Calculations on WZrS2Se2 (P3m1) (+1.6% biaxial strain in the (0001) plane, other dimensions held) with r²SCAN+rVV10 yield a lowest optical phonon at the zone centre (negative if imaginary) of 20.27 cm⁻¹.

Calculations on CsK2Au3 (P4/mmm) with r²SCAN yield a lowest optical phonon at the zone centre (negative if imaginary) of 26.00 cm⁻¹.

Calculations on LiC2O2 (C2/m) (-1% biaxial strain in the (010) plane) with r²SCAN yield a lowest optical phonon at the zone centre (negative if imaginary) of 87.86 cm⁻¹.

With HSE06, we obtain for Sr2Mg2SiGe (P4mm) a lowest optical phonon at the zone centre (negative if imaginary) of 96.00 cm⁻¹.

Calculations on tricopper nitride (Cu3N) (Pm-3m, no. 221) (+0.75% biaxial strain in the (001) plane) with PBEsol yield a lowest optical phonon at the zone centre (negative if imaginary) of 90.86 cm⁻¹.

Calculations on Al2CuIrAg2 (F222, no. 22) with PBEsol yield a lowest optical phonon at the zone centre (negative if imaginary) of 39.31 cm⁻¹.

Calculations on TiMnSb (P4/nmm) with SevenNet-l3i5 (machine-learned potential) yield a lowest optical phonon at the zone centre (negative if imaginary) of 92.93 cm⁻¹.

Calculations on Mg3CdS3Se (Pmm2, no. 25) with WC yield a lowest optical phonon at the zone centre (negative if imaginary) of 54.47 cm⁻¹.

Calculations on VNb6 (C2/m, no. 12) with r²SCAN yield a lowest optical phonon at the zone centre (negative if imaginary) of 87.16 cm⁻¹.

Calculations on Au2YSi2 (I4/mmm, no. 139) with PBEsol yield a lowest optical phonon at the zone centre (negative if imaginary) of 52.16 cm⁻¹.

With PBEsol, we obtain for Bi2SiO5 (Cmc21) (-3% uniaxial strain along [100], other dimensions held) a lowest optical phonon at the zone centre (negative if imaginary) of 64.95 cm⁻¹, a mean electronic relative permittivity of 5.105 and a long-wavelength refractive index (mean over directions) of 2.259.

Calculations on MoZrS4 (R3m, no. 160) with rVV10 yield a lowest optical phonon at the zone centre (negative if imaginary) of 27.60 cm⁻¹.